FeAl2(PO4)3 (space group P-1)
functional: r2SCAN+U
D_calc: 3.41 g/cm3
formation energy with respect to competing phases: 28 meV per atom

Tc7N (space group R-3)
functional: DFT (r2SCAN)
rigidity modulus: 161 GPa
Young's modulus (Y): 413 GPa

LiAl3SnSb2 (space group Imm2), carriers: holes
functional: PBEsol, with the gap widened to HSE06's
high-frequency dielectric constant with the band gap corrected to the HSE06 value: 12.4
static dielectric constant with the band gap corrected to the HSE06 value: 14.4

ScNb3O6 (space group P6322), (0001) face
functional: DFT (r2SCAN)
remark: may be polar
surface energy γ: 2.28 J/m2

antimony telluroiodide (space group C2/m)
functional: r2SCAN+rVV10
magnetic moment per atom: 0.00 μB/atom

Na4RhH4 (space group I4/m)
functional: DFT (r2SCAN)
magnetic moment per atom: 0.00 μB/atom

YPSe4 (space group P-1), (001) face
functional: r2SCAN+rVV10
E_vac − E_VBM: 6.17 eV

TlCoTe2 (space group P-3m1)
functional: DFT (r2SCAN)
V/N: 25.7 A^3/atom

Mg4HfN4 (space group I-4)
functional: hybrid DFT (HSE06)
calculated E_gap: 2.10 eV

DyZrB4 (space group P6/mmm)
functional: DFT (r2SCAN)
bulk elastic modulus: 205 GPa

Y2ZrBeB5 (space group P-6m2)
functional: DFT (r2SCAN)
D_calc: 5.09 g/cm3
formation energy with respect to competing phases: 115 meV per atom
total DOS at the Fermi energy: 0.32 per eV per atom

Cs3AgZnGaSb3 (space group P-6)
functional: r2SCAN+rVV10
V/N: 36.3 A^3/atom